Simulation summary

## VO$_{2}$, (100) thin film, roughly 11 angstroms thick
PBEsol results
net spin moment: 0.33 Bohr magnetons per atom